Task: estimate the r²SCAN result for cubic V₃Si.
Answer: total magnetic moment per atom 0.18 Bohr magnetons per atom

Task: estimate the r²SCAN+D3 result for CoB (Pnma).
Answer: total magnetic moment per atom 0.00 Bohr magnetons per atom

Q: What does vdW-DF3-opt2 give for hexagonal TaSi₂?
A: The total magnetic moment per atom is 0.00 Bohr magnetons per atom.

Task: estimate the GGA-PBEsol result for full-Heusler Pd₂MnSn.
Answer: total magnetic moment per atom 1.03 Bohr magnetons per atom
When Pd2MnSn (Fm-3m) is measured, the saturation moment per atom is 1.05 μB.

Q: What does r²SCANh give for double perovskite Cs₂NaFeCl₆ (Fm3̄m) (remark: in its own antiferromagnetic order)?
A: The total magnetic moment per atom is 0.00 Bohr magnetons per atom.

Task: estimate the DFT-LDA result for RuO₂ (P4₂/mnm).
Answer: total magnetic moment per atom 0.00 Bohr magnetons per atom

Q: What does RPBE give for Fe₃Al (Fm3̄m)?
A: The total magnetic moment per atom is 1.56 Bohr magnetons per atom.
Experimentally, Fe3Al (Fm-3m) has a saturation moment per atom of 1.3 μB.

Q: What does B3LYP give for Heusler Co₂MnSi (Fm3̄m)?
A: The total magnetic moment per atom is 1.25 Bohr magnetons per atom.
When it is measured, the saturation moment per atom is 1.23 μB (L2_1 Heusler).

Q: What does PBE+D3 give for Ni₃S₂ (R32) (remark: D3 may have made this false)?
A: The total magnetic moment per atom is 0.00 Bohr magnetons per atom.

Task: estimate the HSE result for L12 ScPt₃ (Pm3̄m).
Answer: total magnetic moment per atom 0.00 Bohr magnetons per atom

Task: estimate the RPBE result for Eu (Im3̄m) (remark: in its own antiferromagnetic order).
Answer: total magnetic moment per atom 0.00 Bohr magnetons per atom

Q: What does optB88-vdW give for galaxite (MnAl₂O₄) (remark: in its own antiferromagnetic order)?
A: The total magnetic moment per atom is 0.00 Bohr magnetons per atom.